DFT results

Task: estimate the PBEsol ΔSCF on HSE06 geometries result for an In atom (bonded to 5 O at 2.11 to 2.47 Å and 1 N at 2.17 Å; bonded to the added N; 0.6 Å into the amorphous Al2O3 from the interface) at an O vacancy with added N (charge +4; spin moment 1 μB; 1.5 Å into the amorphous Al2O3 from the interface) in a stack of a-Al2O3-coated a-InGaZnO4 (remark: atoms' shifts narrowly missed their lab check; one small model of the interface; includes a wider rearrangement of the stack; an unsure alignment; atoms move off their sites; the band offset between the layers probably has the wrong sign).
Answer: initial-state part of the In 3d shift (relative to the mean line inside the amorphous InGaZnO4 without the defect) 0.62 eV and final-state (screening) part of the In 3d shift (relative to the mean line inside the amorphous InGaZnO4 without the defect) 0.03 eV